Compound; Symmetry; Theory; Result
HfTi3N4; Cmmm, No. 65; r²SCAN; "elastic constant (C11) 531 GPa; elastic constant (C12) 130 GPa; elastic constant (C13) 194 GPa; elastic constant (C22) 601 GPa; elastic constant (C23) 133 GPa; elastic constant (C33) 524 GPa"
Ti5P2Te4; R-3m, No. 166; r2SCAN+rVV10; "elastic constant (C11) 151 GPa; elastic constant (C12) 39.1 GPa; elastic constant (C13) 33.1 GPa; elastic constant (C33) 76.6 GPa; elastic constant (C44) 26.1 GPa; elastic constant (C14) 6.3 GPa"